crystal, symmetry, system, functional, remark, valence band maximum below the vacuum level [eV]
BeCd3S2Te2(11-20) surface, R3m, 4.2 Å thick, DFT-PBEsol, -, 5.81
SnAs, R3m, "2D form, 2L", rVV10, -, 4.96
Ca2SiS4(010) surface, Fddd, 11.9 Å thick, PBEsol+D3(BJ)-ATM, -, 5.97
MgSnF6, R-3, "(11-20) surface, 5.3 Å film", HSE12, "doubtful: the cells may differ in a second way, such as a distortion that only some of them made, so their differences needn't come from the stated change", 12.04
ZnSb2(001) surface, P21/c, 8.6 Å thick, vdW-DF2, -, 4.53
BaAl2S4(100) surface, I422, 7.7 Å thick, DFT-r2SCAN, -, 6.53
Rb2ReCl6, Fm-3m, "(111) surface, 11.5 Å film", HSEsol, not the ground state, 6.52
Li3AlGa2O6, Cm, "(010) surface, 9.2 Å film", DFT-r2SCAN, -, 6.24